PtSe4Ti (C2/m, monoclinic) by vdW-DF2 (remark: doubtful: it includes the strain energy of another functional's geometry) -> energy of mixing from PtSe2 and TiSe2 in the P-3m1 structure 18.69 meV/atom